{"formula": "tetragonal O9Pb3Ti2Zr", "sg": "#99", "xc": "GGA-PBEsol", "direction-averaged hole mass m_h (harmonic mean) [mₑ]": 0.498}
{"formula": "monoclinic Pb2SSe", "sg": "#12", "xc": "rSCAN", "remark": "doubtful", "direction-averaged hole mass m_h (harmonic mean) [mₑ]": 0.141}
{"formula": "GeSiO4", "sg": "Cmmm", "case": "on the lattice of SnSiO4", "xc": "RPBE+U", "direction-averaged hole mass m_h (harmonic mean) [mₑ]": 1.536}
{"formula": "SnSi5C6", "sg": "P3m1", "case": "-1% uniaxial strain along [1-100]", "xc": "GFN1-xTB (tight binding)", "direction-averaged hole mass m_h (harmonic mean) [mₑ]": 1.161, "E_strain [meV per atom]": 1.272, "σ_uniaxial (tensile > 0) [GPa]": -3.524}
{"formula": "monoclinic Br4Zr", "sg": "#13", "case": "in the ZrCl4 lattice", "xc": "r2SCAN+D3(BJ)", "direction-averaged hole mass m_h (harmonic mean) [mₑ]": 0.747}
{"formula": "rhombohedral La2O6TiZn", "sg": "#148", "xc": "GGA-PBEsol", "remark": "doubtful", "direction-averaged hole mass m_h (harmonic mean) [mₑ]": 0.959}
{"formula": "tetragonal C3Si2Ti", "sg": "#119", "xc": "LDA (VWN)", "direction-averaged hole mass m_h (harmonic mean) [mₑ]": 0.699}
{"formula": "Na2CuF4", "sg": "P21/c", "xc": "PBE+D3", "remark": "doubtful", "direction-averaged hole mass m_h (harmonic mean) [mₑ]": 7.918}
{"formula": "trigonal Cd4Pb2S5Se", "sg": "#156", "xc": "GGA-PBEsol", "direction-averaged hole mass m_h (harmonic mean) [mₑ]": 1.181}
{"formula": "monoclinic BiNaO2", "sg": "#11", "xc": "GGA-PBEsol", "direction-averaged hole mass m_h (harmonic mean) [mₑ]": 2.498}
{"formula": "monoclinic Li2N2O3S3", "sg": "#5", "case": "uniaxial strain ∥ [100]: +1%", "xc": "PBE+D3", "remark": "doubtful", "direction-averaged hole mass m_h (harmonic mean) [mₑ]": 1.764}
{"formula": "spinel CdAl2S4", "sg": "Fd-3m", "xc": "GGA-PBEsol", "direction-averaged hole mass m_h (harmonic mean) [mₑ]": 0.652}
{"formula": "trigonal AlAs2Ga", "sg": "#156", "case": "biaxially strained by +3.6% in the (0001) plane", "xc": "GGA-PBE", "direction-averaged hole mass m_h (harmonic mean) [mₑ]": 0.077, "E_strain [meV per atom]": 26.46, "average in-plane normal stress (+ tensile, − compressive) [GPa]": 4.732}
{"formula": "Ruddlesden-Popper O4SnSr2", "sg": "#139", "case": "biaxially strained by +2% in the (100) plane", "xc": "GGA-PBEsol", "direction-averaged hole mass m_h (harmonic mean) [mₑ]": 1.361, "E_strain [meV per atom]": 9.425, "average in-plane normal stress (+ tensile, − compressive) [GPa]": 5.092}
{"formula": "orthorhombic Cu3S2Se2V", "sg": "#35", "case": "biaxially strained by +1.2% in the (010) plane", "xc": "GGA-PBE", "direction-averaged hole mass m_h (harmonic mean) [mₑ]": 0.667, "E_strain [meV per atom]": 1.240, "average in-plane normal stress (+ tensile, − compressive) [GPa]": 0.881}
{"formula": "trigonal SSe3W2", "sg": "#156", "case": "uniaxial strain ∥ [1-100]: -0.5%", "xc": "vdW-DF-C09", "direction-averaged hole mass m_h (harmonic mean) [mₑ]": 0.785, "E_strain [meV per atom]": 0.312, "σ_uniaxial (tensile > 0) [GPa]": -1.028}
{"formula": "cubic Ba2O6TiZr", "sg": "#225", "xc": "WC", "remark": "doubtful", "direction-averaged hole mass m_h (harmonic mean) [mₑ]": 1.183}
{"formula": "hexagonal Ga2SSe", "sg": "#187", "xc": "PBE+D4", "direction-averaged hole mass m_h (harmonic mean) [mₑ]": 0.288}
{"formula": "tetragonal HfO4Si", "sg": "#115", "xc": "GGA-PBE", "direction-averaged hole mass m_h (harmonic mean) [mₑ]": 3.810}
{"formula": "H2TaNbO6", "sg": "R-3", "xc": "GGA-PBE", "direction-averaged hole mass m_h (harmonic mean) [mₑ]": 0.777}
{"formula": "monoclinic C3O8Ti", "sg": "#12", "xc": "LAK", "remark": "doubtful", "direction-averaged hole mass m_h (harmonic mean) [mₑ]": 0.696}
{"formula": "α-MgO4S", "case": "-2.25% strain along the [010] axis, no transverse cell relaxation", "xc": "GGA-PBEsol", "direction-averaged hole mass m_h (harmonic mean) [mₑ]": 2.018, "E_strain [meV per atom]": 2.882, "σ_uniaxial (tensile > 0) [GPa]": -3.073}
{"formula": "tetragonal Ba2O6ScTa", "sg": "#123", "xc": "GGA-PBE", "remark": "doubtful", "direction-averaged hole mass m_h (harmonic mean) [mₑ]": 1.709}
{"formula": "LaCuS2", "sg": "P21/c", "xc": "GGA-PBE", "direction-averaged hole mass m_h (harmonic mean) [mₑ]": 0.503}
{"formula": "monoclinic O2Si", "sg": "#15", "xc": "GGA-PBE", "remark": "doubtful", "direction-averaged hole mass m_h (harmonic mean) [mₑ]": 2.425}
{"formula": "orthorhombic Hf2KLaO6", "sg": "#38", "xc": "GGA-PBE", "direction-averaged hole mass m_h (harmonic mean) [mₑ]": 1.387}
{"formula": "tetragonal AlO4Ta", "sg": "#115", "xc": "r²SCAN", "remark": "doubtful", "direction-averaged hole mass m_h (harmonic mean) [mₑ]": 1.054}
{"formula": "ZnF2", "sg": "P6222", "xc": "GLLB-SC", "direction-averaged hole mass m_h (harmonic mean) [mₑ]": 2.560}
{"formula": "LiGaS2", "sg": "R-3m", "xc": "SCAN", "direction-averaged hole mass m_h (harmonic mean) [mₑ]": 0.579}
{"formula": "beta-N4Si3", "case": "-3% strain along the [1-100] axis, no transverse cell relaxation", "xc": "PBEsol+D3(BJ)", "direction-averaged hole mass m_h (harmonic mean) [mₑ]": 0.967, "E_strain [meV per atom]": 12.39, "σ_uniaxial (tensile > 0) [GPa]": -12.46}
{"formula": "tetragonal Ge5N8Si", "sg": "#82", "case": "biaxially strained by -0.75% in the (001) plane", "xc": "GGA-PBEsol", "remark": "doubtful", "direction-averaged hole mass m_h (harmonic mean) [mₑ]": 1.423}
{"formula": "rutile F2Mn", "sg": "#136", "xc": "r²SCAN", "remark": "doubtful", "direction-averaged hole mass m_h (harmonic mean) [mₑ]": 3.397}